Compound, System, Method, Remark, Energy required to form the defect in charge state -1 [eV]
F at an interstitial site in amorphous In-Ga oxide (In:Ga = 1:2 at. ratio), "at a site where it rests at charge -1 as a fluoride ion, with F bonded to Ga at 2.01 Å, In at 2.21 Å, In at 2.30 Å, Fermi level at the conduction band minimum, against ½F2", HSE06 hybrid DFT, a learned potential made the glass; not checked against measurements; one site in one model; includes a lasting rearrangement of the glass, -3.39